Simulation summary

OH-terminated amorphous SiO2 (4.1 OH nm⁻²), bis(ethylcyclopentadienyl)ruthenium adsorbed on a full inhibitor layer of 1,3-diisopropylimidazol-2-ylidene (bound by IiPr + H* → C9H17N2*; 0.7 per nm²), simulation cell cross-section 1.45 nm²
functional: ωB97M-V//r2SCAN+rVV10
remark: not checked against measurements; one patch of a glass that a learned potential made; the slab has a lower form
molecular adsorption energy (negative if bound): -0.98 eV

amorphous Si3N4 with 4.3 NH2 and 4.3 NH per nm², MoO2Cl2 adsorbed on a full inhibitor layer of trichloro(propyl)silane (bound by Si(nPr)Cl3 + H* → SiC3H7Cl2* + HCl; 2.6 per nm²), less one molecule per cell,, 1.16 nm² cell
functional: rev-vdW-DF2//r2SCAN+rVV10
remark: not checked against measurements; one patch of a glass that a learned potential made; the slab has a lower form
molecular adsorption energy (negative if bound): -0.48 eV

OH-terminated amorphous HfO2 (6.7 OH nm⁻²), HfCl4 adsorbed on a full inhibitor layer of 3-hexyne (bound by hexyne + H* → C6H11*; 2.5 per nm²), simulation cell cross-section 1.19 nm²
functional: optB88-vdW//r2SCAN+rVV10
remark: not checked against measurements; one patch of a glass that a learned potential made
molecular adsorption energy (negative if bound): -1.40 eV

bare TiN(100) surface, aniline adsorbed, simulation cell cross-section 1.16 nm²
functional: optB88-vdW//r2SCAN+rVV10
remark: not checked against measurements
molecular adsorption energy (negative if bound): -1.31 eV

bare Ru(0001), tricarbonyl(1,3-cyclohexadiene)ruthenium adsorbed on a full inhibitor layer of acetylacetone (enol) (bound by Hacac → C5H7O2* + ½ H2; 2.5 per nm²), 1.57 nm² cell
functional: rev-vdW-DF2//r2SCAN+rVV10
remark: not checked against measurements
molecular adsorption energy (negative if bound): -0.67 eV

bare W(110) slab, HfI4 adsorbed on a full inhibitor layer of butanal (bound by butanal → C4H7O* + ½ H2; 4.0 per nm²), simulation cell cross-section 1.48 nm²
functional: r2SCAN+rVV10
remark: not checked against measurements
molecular adsorption energy (negative if bound): -0.40 eV

OH-terminated amorphous Ta2O5 (4.7 OH nm⁻²), tetrakis(dimethylamido)hafnium adsorbed on a full inhibitor layer of aniline (bound by aniline + OH* → C6H6N* + H2O; 3.9 per nm²), simulation cell cross-section 1.27 nm²
functional: r2SCAN+rVV10
remark: not checked against measurements; one patch of a glass that a learned potential made; the slab has a lower form
molecular adsorption energy (negative if bound): -0.75 eV

bare Mo(110) slab, MoO2Cl2 adsorbed on a full inhibitor layer of trichloro(propyl)silane (bound by Si(nPr)Cl3 → SiC3H7* + 3 Cl*; 2.0 per nm²), less one molecule per cell,, simulation cell cross-section 1.54 nm²
functional: rev-vdW-DF2//r2SCAN+rVV10
remark: not checked against measurements; the inhibitors move aside, over an unknown barrier; the reference layer relaxed to a lower form
molecular adsorption energy (negative if bound): -3.71 eV

amorphous Al2O3 with 7.2 OH per nm², bis(ethylcyclopentadienyl)ruthenium adsorbed on a full inhibitor layer of aniline (bound by aniline + OH* → C6H6N* + H2O; 4.5 per nm²), 1.11 nm² cell
functional: HSE06-D3(BJ)//r2SCAN+rVV10
remark: not checked against measurements; one patch of a glass that a learned potential made; the slab has a lower form
molecular adsorption energy (negative if bound): -0.73 eV

amorphous MoO3, OH coverage 4.1 nm⁻² (native MoOx model), HfCl4 adsorbed on a full inhibitor layer of (dimethylamino)trimethylsilane (bound by SiMe3(NMe2) + H* → SiC3H9* + C2H7N; 2.7 per nm²), less one molecule per cell,, simulation cell cross-section 1.46 nm²
functional: HSE06-D3(BJ)//r2SCAN+rVV10
remark: not checked against measurements; one patch of a glass that a learned potential made
molecular adsorption energy (negative if bound): -1.09 eV